Computed values

Compound	System	Theory	Remark	Intensity-weighted mean harmonic frequency [cm⁻¹]
α-cristobalite SiO₂(101) surface with 4.9 single silanol groups per nm²	band of the rock of CH3 bonded to N (the 2nd highest in wavenumber of 3 such; 3 modes per cell) at the reacting site after the step La-O-H* + Hf(NMe2)4 → La-O-Hf(NMe2)3* + HNMe2 (earlier: LaCp3 binds at O-H and loses Cp as CpH, then H2O replaces the grafted group's Cp with OH, releasing CpH (twice)), 1.6 nm² per periodic cell	PBEsol	such values missed their lab check in r2SCAN+rVV10; another conformer than in r2SCAN+rVV10; other bonds also changed, which the equation doesn't show; the product may have lower forms	1104